Simulation summary

cubic F6K2NaZn [Fm-3m] by r2SCAN => enthalpy of formation -2.65 eV atom⁻¹
rhombohedral InMg3Y4 [R-3m] by r2SCAN => avg. Bader charge (Y) 1.15 e, avg. Bader charge (Mg) -0.73 e, avg. Bader charge (In) -2.42 e
cubic F6MgZr by r2SCAN => 11 component of the elastic stiffness tensor in Voigt notation 202 GPa, 12 component of the elastic stiffness tensor in Voigt notation 21.3 GPa, 44 component of the elastic stiffness tensor in Voigt notation 21.0 GPa
monoclinic B2LaLiO6Rb2 [P2_1/c] by r2SCAN => bulk elastic modulus 57 GPa